Relaxed structures from a DFT study of an adlayer of CH on Al-terminated NiAl(100)

They can include metastable forms and reference structures, such as a clean host or a free molecule. Learned potentials proposed many of the starting structures, and made any amorphous part.

A slab (Al48C12H12Ni36), relaxed in rev-vdW-DF2 with the first 48 atoms held:
108
Lattice="10.3862 0 0 -3.9947 9.5872 0 0 0 25" pbc="T T F"
Al 1.997 0.4 6
Al 5.992 1.198 6
Al -0.399 1.997 6
Al 3.595 2.796 6
Al 7.59 3.595 6
Al 1.198 4.394 6
Al 5.193 5.193 6
Al -1.198 5.992 6
Al 2.796 6.791 6
Al 6.791 7.59 6
Al 0.399 8.389 6
Al 4.394 9.188 6
Ni 0 0 7.44
Ni 3.995 0.799 7.44
Ni 7.989 1.598 7.44
Ni 1.598 2.397 7.44
Ni 5.593 3.196 7.44
Ni -0.799 3.995 7.44
Ni 3.196 4.794 7.44
Ni 7.19 5.593 7.44
Ni 0.799 6.392 7.44
Ni 4.794 7.19 7.44
Ni -1.598 7.989 7.44
Ni 2.397 8.788 7.44
Al 1.997 0.4 8.881
Al 5.992 1.198 8.881
Al -0.399 1.997 8.881
Al 3.595 2.796 8.881
Al 7.59 3.595 8.881
Al 1.198 4.394 8.881
Al 5.193 5.193 8.881
Al -1.198 5.992 8.881
Al 2.796 6.791 8.881
Al 6.791 7.59 8.881
Al 0.399 8.389 8.881
Al 4.394 9.188 8.881
Ni 0 0 10.321
Ni 3.995 0.799 10.321
Ni 7.989 1.598 10.321
Ni 1.598 2.397 10.321
Ni 5.593 3.196 10.321
Ni -0.799 3.995 10.321
Ni 3.196 4.794 10.321
Ni 7.19 5.593 10.321
Ni 0.799 6.392 10.321
Ni 4.794 7.19 10.321
Ni -1.598 7.989 10.321
Ni 2.397 8.788 10.321
Al 1.997 0.399 11.73
Al 5.992 1.198 11.73
Al -0.399 1.997 11.73
Al 3.595 2.796 11.73
Al 7.59 3.595 11.73
Al 1.198 4.394 11.73
Al 5.193 5.193 11.73
Al -1.198 5.992 11.73
Al 2.796 6.791 11.73
Al 6.791 7.59 11.73
Al 0.399 8.389 11.73
Al 4.394 9.188 11.73
Ni 10.331 0.037 13.118
Ni 4.051 0.762 13.117
Ni 7.934 1.635 13.117
Ni 1.653 2.36 13.118
Ni 5.537 3.232 13.117
Ni -0.743 3.958 13.117
Ni 3.14 4.831 13.117
Ni 7.246 5.556 13.118
Ni 0.743 6.429 13.118
Ni 4.849 7.153 13.118
Ni -1.654 8.026 13.118
Ni 2.453 8.752 13.118
Al 1.996 0.399 14.745
Al 5.993 1.198 14.745
Al -0.401 1.998 14.745
Al 3.595 2.795 14.744
Al 7.589 3.595 14.745
Al 1.199 4.394 14.745
Al 5.192 5.192 14.745
Al -1.198 5.992 14.745
Al 2.795 6.791 14.745
Al 6.791 7.589 14.745
Al 0.398 8.389 14.745
Al 4.395 9.187 14.745
C 3.846 0.896 15.169
C 8.135 1.499 15.17
C 1.449 2.494 15.169
C 5.739 3.097 15.17
C -0.947 4.092 15.169
C 3.342 4.694 15.169
C 7.042 5.689 15.169
C 0.945 6.293 15.17
C 4.645 7.287 15.169
C -1.452 7.891 15.17
C 2.249 8.885 15.17
C -3.849 9.488 15.17
H 10.126 0.175 16.16
H 4.257 0.626 16.158
H 7.729 1.772 16.16
H 1.859 2.223 16.159
H 5.331 3.369 16.16
H -0.538 3.822 16.159
H 2.935 4.968 16.159
H 7.452 5.419 16.159
H 0.538 6.566 16.16
H 5.055 7.016 16.159
H -1.859 8.163 16.16
H 2.658 8.615 16.16

A slab (Al48C12H12Ni36), relaxed in rev-vdW-DF2 with the first 48 atoms held:
108
Lattice="10.3862 0 0 -3.9947 9.5872 0 0 0 25" pbc="T T F"
Al 1.997 0.4 6
Al 5.992 1.198 6
Al -0.399 1.997 6
Al 3.595 2.796 6
Al 7.59 3.595 6
Al 1.198 4.394 6
Al 5.193 5.193 6
Al -1.198 5.992 6
Al 2.796 6.791 6
Al 6.791 7.59 6
Al 0.399 8.389 6
Al 4.394 9.188 6
Ni 0 0 7.44
Ni 3.995 0.799 7.44
Ni 7.989 1.598 7.44
Ni 1.598 2.397 7.44
Ni 5.593 3.196 7.44
Ni -0.799 3.995 7.44
Ni 3.196 4.794 7.44
Ni 7.19 5.593 7.44
Ni 0.799 6.392 7.44
Ni 4.794 7.19 7.44
Ni -1.598 7.989 7.44
Ni 2.397 8.788 7.44
Al 1.997 0.4 8.881
Al 5.992 1.198 8.881
Al -0.399 1.997 8.881
Al 3.595 2.796 8.881
Al 7.59 3.595 8.881
Al 1.198 4.394 8.881
Al 5.193 5.193 8.881
Al -1.198 5.992 8.881
Al 2.796 6.791 8.881
Al 6.791 7.59 8.881
Al 0.399 8.389 8.881
Al 4.394 9.188 8.881
Ni 0 0 10.321
Ni 3.995 0.799 10.321
Ni 7.989 1.598 10.321
Ni 1.598 2.397 10.321
Ni 5.593 3.196 10.321
Ni -0.799 3.995 10.321
Ni 3.196 4.794 10.321
Ni 7.19 5.593 10.321
Ni 0.799 6.392 10.321
Ni 4.794 7.19 10.321
Ni -1.598 7.989 10.321
Ni 2.397 8.788 10.321
Al 1.993 0.397 11.725
Al 6 1.211 11.739
Al -0.4 1.992 11.725
Al 3.591 2.793 11.725
Al 7.598 3.607 11.739
Al 1.197 4.389 11.725
Al 5.189 5.19 11.725
Al -1.19 6.004 11.739
Al 2.795 6.786 11.725
Al 6.787 7.587 11.725
Al 0.408 8.401 11.739
Al 4.393 9.182 11.725
Ni 4.005 0.85 13.114
Ni 8.032 1.626 13.113
Ni 1.558 2.338 13.113
Ni 5.602 3.247 13.114
Ni -0.756 4.023 13.113
Ni 3.156 4.734 13.113
Ni 7.2 5.644 13.113
Ni 0.842 6.42 13.113
Ni 4.754 7.131 13.113
Ni -1.588 8.04 13.114
Ni 2.439 8.817 13.113
Ni 6.352 9.528 13.113
Al 1.989 0.412 14.727
Al -0.384 1.99 14.726
Al 3.587 2.809 14.727
Al 1.214 4.387 14.727
Al 5.185 5.206 14.726
Al 2.811 6.784 14.726
Al 6.782 7.603 14.728
Al 4.409 9.18 14.727
Al 5.917 1.083 14.758
Al 7.514 3.479 14.757
Al -1.274 5.877 14.757
Al 0.324 8.273 14.757
C 0.097 0.142 15.181
C 3.896 0.619 15.156
C 7.865 1.433 15.156
C 1.696 2.538 15.181
C 5.494 3.016 15.156
C -0.923 3.83 15.155
C 3.294 4.935 15.18
C 7.092 5.413 15.156
C 0.675 6.227 15.156
C 4.891 7.332 15.181
C -1.696 7.81 15.156
C 2.273 8.624 15.155
H 4.101 1.013 16.17
H 8.145 1.78 16.169
H 1.42 2.13 16.17
H 5.699 3.41 16.17
H -0.646 4.176 16.169
H 3.019 4.527 16.169
H 7.296 5.806 16.17
H 0.953 6.573 16.17
H 4.614 6.924 16.169
H -1.49 8.202 16.17
H 2.55 8.969 16.169
H 6.213 9.322 16.169
